Measurements on SnS (Pnma) find a band gap of 1.09 eV. hybrid DFT (HSE06) gives β-stannous sulfide a calculated energy band gap of 0.68 eV. r2SCAN+rVV10 gives Rb2Ge2Si2O7 (space group R-3m) a ρ of 3.84 g/cm3, an energy above the convex hull of competing phases of 26 meV per atom and an E_coh per atom of 5.40 eV atom⁻¹. r2SCAN, of the electrons alone, at long wavelengths gives NaCaF3 (space group R3c) a birefringence of 0.004 and a refractive index n of 1.398. r2SCAN+rVV10 gives CsAgBr2 (space group Cmcm) an electron density-of-states effective mass of 0.33 m_e, an electron effective mass in the lightest direction of 0.32 m_e, a largest principal value of the conduction-band effective mass tensor of 0.36 m_e, an energy of the next band above the CBM at the same k-point, relative to the CBM of 0.97 eV, a hole density-of-states effective mass of 4.91 m_e and a lowest hole effective mass in any crystal direction of 0.41 m_e. r2SCAN+rVV10 gives SrMg5P4 (space group P-3m1) a mean atomic volume of 21.1 Å³/atom. DFT (PBEsol) predicts that LuCo3B2 (space group P6/mmm) has a current spin polarization (I_maj − I_min)/(I_maj + I_min) of 0.0 % and a ratio of the highest to the intermediate plasma energy ħω_p of 3.2. DFT (r2SCAN) gives Be3TaBO7 (space group R3m) an enthalpy of formation of -2.89 eV atom⁻¹. DFT (r2SCAN) gives La9Pt7 (space group R-3) a ρ of 9.96 g/cm3, an energy above the convex hull of competing phases of 30 meV per atom, an E_coh per atom of 5.81 eV atom⁻¹ and a density of states at the Fermi energy of 0.81 per eV per atom. DFT (PBEsol) predicts that SrMgHg2 (space group Fm-3m) has a magnetic moment of 0.00 Bohr magnetons per atom. DFT (r2SCAN) gives Lu4B6O15 (space group R3) an enthalpy of formation of -3.05 eV atom⁻¹. r2SCAN, from the optical spectrum gives HfTa8 (space group I4/mmm) a Drude plasma energy ħω_p of 6.25 eV. an independent-particle absorption spectrum (r2SCAN, shifted to HSE06's gap) predicts that CaSeBr (space group P2_1/c) has an IPA optical dielectric constant of 7.72, an IPA birefringence Δn(0) in the static limit of 1.055, a n(0) (IPA) of 2.78 and a calculated optical absorption edge minus bandgap of 0.56 eV.